Calculated properties

r²SCAN+rVV10 run on pure-silica chabazite (SiO2) [R-3m], (0001) surface finished: surface energy γ = 0.68 J/m^2 [observed: SiO2 (phase not stated): mean surface energy = 0.287 J/m² (surface free energy in vacuo)]
r2SCAN meta-GGA run on rhombohedral Sc2ZrW2ReOs2 [R-3m] finished: net magnetization = 0.00 μ_B/atom
RPA, on RPBE's structures run on Co2FeAl [Fm-3m], (110) surface, sites: 1 finished: E_ads(N) from the RPA = -0.41 eV
r²SCAN, against HSE06's band edges run on antifluorite Rb2Se, point defect As_Se finished: donor level below the CBM = 2.15 eV, acceptor level above the VBM = 2.06 eV, depth ΔE of the deepest defect level from the closer of Ec and Ev = 0.61 eV
r2SCAN meta-GGA run on Ca2AlSbO6 [P21/c] finished: compression modulus = 183 GPa
r2SCAN meta-GGA run on trigonal Li13ScHf5N12 (lithium scandium hafnium nitride) [P31m] finished: density ρ = 6.65 g/cm^3, decomposition energy (negative if stable) = 28 meV/atom, E_coh = 4.94 eV/atom
r²SCAN+rVV10 run on monoclinic Cd2BeTe3 (cadmium beryllium telluride) [P2_1/c] finished: shear modulus of elasticity = 16 GPa, Young's modulus of elasticity = 41 GPa
r2SCAN meta-GGA run on C14 MgCo2 [P63/mmc], (10-10) surface finished: surface energy γ = 1.55 J/m^2